DFT results

Q: What does PBE give for Sc2InGaAl2N6 (#5) (C2 order with 43% unlike pairs) (remark: doubtful: it includes the strain energy of another functional's geometry)?
A: The ΔE relative to the C2 ordered structure (71% unlike pairs) is -1.970 meV per atom.